First-principles data

At the r²SCAN level, Pt3Pd13 in Amm2 shows a closest Pt–Pt contact distance of 2.75 angstrom and a closest Pd–Pd contact distance of 2.76 angstrom.
At the r²SCAN level, YPd2P2 in I4/mmm shows a closest P–P contact distance of 2.19 angstrom, a NN Pd–P separation of 2.46 angstrom and a NN Y–P separation of 3.09 angstrom.
At the r2SCAN+rVV10 level, C6H5Ag2ClO5S in P21/c shows a NN H–O separation of 0.98 angstrom, a NN H–C separation of 1.08 angstrom, a NN C–O separation of 1.32 angstrom, a closest C–C contact distance of 1.38 angstrom, a NN O–S separation of 1.45 angstrom and a NN C–Cl separation of 1.74 angstrom.
At the r²SCAN level, Ca2CmNbO6 in Pc shows a NN Nb–O separation of 1.97 angstrom, a NN Ca–O separation of 2.26 angstrom and a d_NN(Cm–O) of 2.29 angstrom.
According to r²SCAN, Ga3Pd2Sr in Cmcm has a NN Pd–Ga separation of 2.51 angstrom, a closest Ga–Ga contact distance of 2.56 angstrom and a NN Sr–Ga separation of 3.25 angstrom.
At the r²SCAN level, InTlBa2 in Amm2 shows a closest In–In contact distance of 3.33 angstrom, a closest Tl–Tl contact distance of 3.45 angstrom, a NN Ba–In separation of 3.48 angstrom and a NN Ba–Tl separation of 3.50 angstrom.
At the r²SCAN level, Mg3Ir4Si in I4/mmm shows a NN Ir–Si separation of 2.58 angstrom and a NN Mg–Ir separation of 2.58 angstrom.
According to r²SCAN, Al6Ni6Hf in Immm has a NN Ni–Al separation of 2.43 angstrom, a closest Ni–Ni contact distance of 2.43 angstrom and a NN Hf–Al separation of 2.76 angstrom.
At the r²SCAN level, In7Pd5Sr in Imm2 shows a NN Pd–In separation of 2.72 angstrom, a closest In–In contact distance of 2.91 angstrom and a NN Sr–In separation of 3.18 angstrom.
According to r2SCAN+U, Ta2Co2LaSr3O12 in Pm has a NN Co–O separation of 1.87 angstrom, a NN Ta–O separation of 1.90 angstrom, a NN La–O separation of 2.41 angstrom and a NN Sr–O separation of 2.49 angstrom.
At the r²SCAN level, GaPt in P63/mmc shows a NN Pt–Ga separation of 2.57 angstrom.
According to r²SCAN, Pt9PdRu2 in P4/mmm has a NN Ru–Pt separation of 2.73 angstrom, a closest Pt–Pt contact distance of 2.76 angstrom and a NN Pd–Pt separation of 2.77 angstrom.
At the r2SCAN+rVV10 level, SrTe3 in P4/mmm shows a NN Sr–Te separation of 3.25 angstrom and a closest Te–Te contact distance of 3.25 angstrom.
According to r²SCAN, Zn2LaGe2 in I4/mmm has a NN Zn–Ge separation of 2.57 angstrom and a NN La–Ge separation of 3.25 angstrom.
According to r²SCAN, InScRb2O4 in P-3m1 has a NN Sc–O separation of 2.18 angstrom, a NN In–O separation of 2.22 angstrom and a NN Rb–O separation of 2.82 angstrom.
At the r2SCAN+U+rVV10 level, Fe2MnCl8 in C2/m shows a NN Fe–Cl separation of 2.15 angstrom and a NN Mn–Cl separation of 2.53 angstrom.
According to r2SCAN+U+rVV10, MoCu2RbBr8 in P-1 has a NN Cu–Br separation of 2.43 angstrom, a NN Mo–Br separation of 2.60 angstrom and a NN Rb–Br separation of 3.54 angstrom.
According to r2SCAN+rVV10, Ba6AsS2Cl3 in C2/m has a NN Ba–S separation of 3.13 angstrom, a NN Ba–As separation of 3.17 angstrom and a NN Ba–Cl separation of 3.24 angstrom.
At the r2SCAN+rVV10 level, Y4GeTe2S in P2/m shows a NN Y–Ge separation of 2.82 angstrom, a NN Y–S separation of 2.82 angstrom and a NN Y–Te separation of 3.10 angstrom.
According to r²SCAN, Mn8CrNb3 in Cm has a closest Mn–Mn contact distance of 2.44 angstrom, a NN Cr–Mn separation of 2.76 angstrom and a NN Nb–Mn separation of 2.80 angstrom.
At the r²SCAN level, Cu3SrO4 in Cmmm shows a NN Cu–O separation of 1.92 angstrom and a NN Sr–O separation of 2.64 angstrom.
At the r²SCAN level, CsAlF4 (caesium tetrafluoroaluminate) in I4/mcm shows a NN Al–F separation of 1.75 angstrom and a NN Cs–F separation of 2.77 angstrom.
According to r²SCAN, WMoNi14 in P4/mmm has a closest Ni–Ni contact distance of 2.47 angstrom, a NN Mo–Ni separation of 2.51 angstrom and a NN W–Ni separation of 2.51 angstrom.
According to r²SCAN, Ag4B9Se9 in P-1 has a closest B–B contact distance of 1.76 angstrom, a NN B–Se separation of 1.93 angstrom, a NN Ag–B separation of 2.40 angstrom and a NN Ag–Se separation of 2.58 angstrom.